- Ru(0001) (clean) vs. a-Ta2O5 (4.7 OH nm⁻²), initial uptake of bis(ethylcyclopentadienyl)ruthenium after the inhibitor trimethoxy(propyl)silane (100 Pa; a layer with a one-molecule gap in each cell wherever it stays), precursor at 10 Pa: transition-state theory on r2SCAN+rVV10 (no better than guessing on published processes) (remark: this method missed its lab check on sticking probabilities; first steps on ideal surfaces, not a film's selectivity; one patch of a glass that a learned potential made; the slab has a lower form; this approach missed its lab check on selectivity; uptake on Ta2O5 is rough) log10 of the uptake rate ratio of Ru(0001) to Ta2O5 at 250 °C 14.1